r2SCAN run on orthorhombic ScFe₄Si₂ (space group Pnnm), (211) surface finished: surface energy γ = 2.1 J m-2
r2SCAN+rVV10 run on orthorhombic AgInS₂ (space group Pna2₁), (210) surface (remark: perhaps lowered by a distortion) finished: surface energy γ = 0.6 J m-2
r2SCAN+rVV10 run on monoclinic HgTeSe₂ (space group P2₁), (001) surface finished: surface energy γ = 0.2 J m-2
r2SCAN run on monoclinic Sc₂Hf₃Ge₄ (space group P2₁/c), (102) surface finished: surface energy γ = 1.7 J m-2
r2SCAN run on cubic YbTl₃ (space group Pm3̄m), (111) surface finished: surface energy γ = 0.5 J m-2
r2SCAN run on cubic Ti₂MoIr (space group Fm3̄m), (331) surface finished: surface energy γ = 2.9 J m-2
r2SCAN run on Ni3Cu13 (space group Amm2), (012) surface, no spin finished: surface energy γ = 1.8 J m-2
r2SCAN run on hexagonal ZnTi₄N₃ (space group P6₃/mmc), (101̄1) surface finished: surface energy γ = 2.0 J m-2
r2SCAN+rVV10 run on monoclinic Cs₄Sb₂O₅ (space group Cm), (010) surface finished: surface energy γ = 0.5 J m-2
r2SCAN run on NbVGeC (space group P-3m1), (10-11) surface finished: surface energy γ = 2.0 J m-2
r2SCAN+rVV10 run on orthorhombic Y₂Ga (space group Pnma), (101) surface finished: surface energy γ = 1.4 J m-2
r2SCAN run on monoclinic Sr₂CaSn₂N₂ (space group P2₁/m), (201̄) surface finished: surface energy γ = 0.6 J m-2
r2SCAN run on tetragonal RuCu₂Ga₇ (space group P4/mnc), (111) surface finished: surface energy γ = 1.0 J m-2
r2SCAN run on AgGe3Te4 (space group Pm), (111) surface finished: surface energy γ = 0.3 J m-2
r2SCAN run on Sr2Nb5O9 (space group P4/mmm), (201) surface finished: surface energy γ = 1.4 J m-2
r2SCAN run on tetragonal YMn₄In₄Al₄ (space group I4/mmm), (101) surface finished: surface energy γ = 1.1 J m-2
r2SCAN+rVV10 run on orthorhombic S (space group Pnnm), (012) surface finished: surface energy γ = 0.1 J m-2
r2SCAN+rVV10 run on rhombohedral CdGa₄As₄Se (space group R3m), (112̄6) surface finished: surface energy γ = 0.8 J m-2
r2SCAN run on orthorhombic Sc₂Ni₄Ga₃ (space group Cmce), (130) surface, spin-restricted finished: surface energy γ = 1.7 J m-2
r2SCAN run on rhombohedral Li₈PbO₆ (space group R3̄), (21̄1̄3) surface finished: surface energy γ = 0.8 J m-2
r2SCAN+rVV10 run on tetragonal Cd₂SnSe₄ (space group I4̄), (103) surface (remark: may be polar) finished: surface energy γ = 0.6 J m-2
r2SCAN run on Lu2NS (space group P63/mmc), (10-13) surface finished: surface energy γ = 1.3 J m-2
r2SCAN+U run on cubic CuGa₅O₈ (space group F4̄3m), (111) surface finished: surface energy γ = 1.3 J m-2
PBEsol run on cubic Ti₆AuIn (space group Pm3̄), (321) surface finished: surface energy γ = 2.2 J m-2
r2SCAN+U run on tetragonal NaCeMo₂O₈ (space group I4̄), (001) surface (remark: may be polar) finished: surface energy γ = 0.7 J m-2
r2SCAN+rVV10 run on rhombohedral Ga₃O₃(PO₄) (space group R3m), (112̄3) surface (remark: may be polar) finished: surface energy γ = 1.6 J m-2
r2SCAN run on orthorhombic Ir₂ZrSi (space group Pnma), (210) surface finished: surface energy γ = 2.2 J m-2
r2SCAN+rVV10 run on monoclinic Ag₂In₂GeS₆ (space group Cc), (001) surface finished: surface energy γ = 0.6 J m-2
r2SCAN run on monoclinic Pd₄Au₃ (space group C2/m), (311̄) surface finished: surface energy γ = 1.3 J m-2
r2SCAN run on orthorhombic La₂ZnO₄ (space group Cmce), (110) surface finished: surface energy γ = 1.0 J m-2
r2SCAN run on hcp Pd, (101̄1) surface finished: surface energy γ = 1.6 J m-2; vs experiment: Pd (fcc, Fm-3m): mean surface energy 2.1 J/m²
r2SCAN+rVV10 run on cubic Ag₃TaSe₄ (space group P4̄3m), (100) surface (remark: may be polar) finished: surface energy γ = 0.6 J m-2